{"formula": "trigonal TlFeSe2O8", "sg": "P-3, trigonal", "xc": "r²SCAN", "theoretical density [g/cm³]": 4.92, "ΔE vs. competing phases [meV/atom]": -13, "atomization energy per atom [eV/atom]": 3.83}
{"formula": "monoclinic Bi2FeAlO6 (bismuth iron aluminum oxide)", "sg": "P2_1/c, monoclinic", "xc": "r2SCAN+U", "theoretical density [g/cm³]": 8.64}
{"formula": "orthorhombic Sr4AsS2", "sg": "Cmmm, orthorhombic", "xc": "r2SCAN+rVV10", "theoretical density [g/cm³]": 3.53, "ΔE vs. competing phases [meV/atom]": 92, "atomization energy per atom [eV/atom]": 4.24}
{"formula": "monoclinic Mn2TaN3 (manganese tantalum nitride)", "sg": "Cc, monoclinic", "xc": "r²SCAN", "theoretical density [g/cm³]": 7.13, "atomization energy per atom [eV/atom]": 5.68}
{"formula": "Ta4WGe3B", "sg": "P-31m", "xc": "GGA-PBE", "theoretical density [g/cm³]": 13.81, "ΔE vs. competing phases [meV/atom]": 38, "atomization energy per atom [eV/atom]": 6.84, "DOS at the Fermi level [per eV per atom]": 0.44}
{"formula": "orthorhombic NiAs2 (nickel arsenide)", "sg": "Pbca, orthorhombic", "xc": "r²SCAN", "theoretical density [g/cm³]": 7.20, "ΔE vs. competing phases [meV/atom]": -53, "atomization energy per atom [eV/atom]": 3.74, "DOS at the Fermi level [per eV per atom]": 0.15, "experimental value": "density 7.244 g/cm³ (pararammelsbergite, 300 K)"}
{"formula": "tetragonal Na-Li-Mg-Sn compound NaLiMgSn", "sg": "P4/nmm, tetragonal", "case": "no spin", "xc": "r²SCAN", "theoretical density [g/cm³]": 3.36, "atomization energy per atom [eV/atom]": 2.25}
{"formula": "orthorhombic VCaO3", "xc": "r²SCAN", "theoretical density [g/cm³]": 4.33, "ΔE vs. competing phases [meV/atom]": -21, "atomization energy per atom [eV/atom]": 6.08, "DOS at the Fermi level [per eV per atom]": 0.31, "experimental value": "density 4.291 g/cm³ (perovskite type, X-ray cell volume)"}
{"formula": "YIrB", "sg": "P63/mmc", "xc": "r²SCAN", "theoretical density [g/cm³]": 9.80, "ΔE vs. competing phases [meV/atom]": 13, "atomization energy per atom [eV/atom]": 6.61, "DOS at the Fermi level [per eV per atom]": 0.57}
{"formula": "monoclinic NaHF5B", "sg": "Pc, monoclinic", "xc": "r²SCAN", "theoretical density [g/cm³]": 2.40, "ΔE vs. competing phases [meV/atom]": 20, "atomization energy per atom [eV/atom]": 4.53}
{"formula": "tetragonal CoFe2Se4 (cobalt iron selenide)", "sg": "I-4, tetragonal", "xc": "r²SCAN", "theoretical density [g/cm³]": 4.96, "atomization energy per atom [eV/atom]": 3.77}
{"formula": "hexagonal Zr2W3C5 (zirconium tungsten carbide)", "sg": "P6_3/mmc, hexagonal", "xc": "r²SCAN", "theoretical density [g/cm³]": 11.81, "atomization energy per atom [eV/atom]": 7.74, "DOS at the Fermi level [per eV per atom]": 0.137}